Computed values

Task: estimate the DFT (PBE) result for InBiNi2O6 (R3) (remark: doubtful: a missing or small moment may come from starting with too little spin, or none).
Answer: D(E) averaged from about 0.2 eV below to about 0.2 eV above EF 0.488 states/eV per atom

Task: estimate the DFT (LDA) result for ZrBr (R-3m) (remark: doubtful).
Answer: D(E) averaged from about 0.2 eV below to about 0.2 eV above EF 0.205 states/eV per atom

Q: What does DFT (r2SCAN) give for Cu3Ge (Pm-3m)?
A: The D(E) averaged from about 0.2 eV below to about 0.2 eV above EF is 0.295 states/eV per atom and the ⟨vF⟩ is 10.36 10⁵ m/s.

Task: estimate the rev-vdW-DF2 result for NbMoS3Se (P3m1) (+2.4% biaxial strain in the (10-10) plane).
Answer: D(E) averaged from about 0.2 eV below to about 0.2 eV above EF 0.471 states/eV per atom, E(ε) − E(0) 6.853 meV/atom and mean in-plane normal stress in the tension-positive convention 2.439 GPa

Q: What does SCAN give for K2NCl (P-6m2)?
A: The D(E) averaged from about 0.2 eV below to about 0.2 eV above EF is 0.758 states/eV per atom.

Q: What does DFT (PBE) give for Mo2Pt2Cu (I4mm) (on the lattice of Mo2Ag2Cu)?
A: The D(E) averaged from about 0.2 eV below to about 0.2 eV above EF is 0.652 states/eV per atom.

Q: What does DFT (r2SCAN) give for AuTh (Cmcm) (+1.5% biaxial strain in the (001) plane)?
A: The D(E) averaged from about 0.2 eV below to about 0.2 eV above EF is 1.046 states/eV per atom, the ⟨vF⟩ is 3.389 10⁵ m/s, the E(ε) − E(0) is 3.800 meV/atom and the mean in-plane normal stress in the tension-positive convention is 1.551 GPa.

Q: What does LAK give for ZrNiSi2 (P4/mmm)?
A: The D(E) averaged from about 0.2 eV below to about 0.2 eV above EF is 0.468 states/eV per atom and the ⟨vF⟩ is 4.866 10⁵ m/s.

Task: estimate the DFT (r2SCAN) result for CrN (P63/mmc) (remark: doubtful).
Answer: D(E) averaged from about 0.2 eV below to about 0.2 eV above EF 0.697 states/eV per atom and ⟨vF⟩ 3.721 10⁵ m/s

Q: What does DFT (PBEsol) give for PtInAl (F-43m) (+3.6% biaxial strain in the (001) plane)?
A: The D(E) averaged from about 0.2 eV below to about 0.2 eV above EF is 0.394 states/eV per atom, the ⟨vF⟩ is 10.46 10⁵ m/s, the E(ε) − E(0) is 21.58 meV/atom and the mean in-plane normal stress in the tension-positive convention is 5.136 GPa.

Q: What does DFT (PBEsol) give for TaMo (Pm-3m)?
A: The D(E) averaged from about 0.2 eV below to about 0.2 eV above EF is 0.583 states/eV per atom, the ⟨vF⟩ is 8.113 10⁵ m/s, the isotropic shear modulus μ (Hill approximation) is 90.65 GPa, the E_Hill is 242.5 GPa, the single-crystal elastic constant C11 is 414.2 GPa and the single-crystal elastic constant C12 is 166.0 GPa.

Q: What does WC give for CsCl-type AuMg (+3% biaxial strain in the (111) plane)?
A: The D(E) averaged from about 0.2 eV below to about 0.2 eV above EF is 0.293 states/eV per atom and the ⟨vF⟩ is 13.20 10⁵ m/s.

Q: What does AM05 give for Ti2ZrN3 (Immm) (+1% biaxial strain in the (010) plane, other dimensions held)?
A: The D(E) averaged from about 0.2 eV below to about 0.2 eV above EF is 0.425 states/eV per atom.

Task: estimate the DFT (LDA) result for Zr6CN3 (R3).
Answer: D(E) averaged from about 0.2 eV below to about 0.2 eV above EF 0.591 states/eV per atom

Q: What does r²SCAN+rVV10 give for MoWP2Br2 (P-6m2) (at 0.5 GPa)?
A: The D(E) averaged from about 0.2 eV below to about 0.2 eV above EF is 0.994 states/eV per atom.

Task: estimate the SCAN result for FeAgOTe (R3m) (remark: not the ground state).
Answer: D(E) averaged from about 0.2 eV below to about 0.2 eV above EF 0.494 states/eV per atom, ⟨vF⟩ 4.751 10⁵ m/s, spin polarization around the Fermi energy -47.94 % and maximum site-projected spin moment 3.762 Bohr magnetons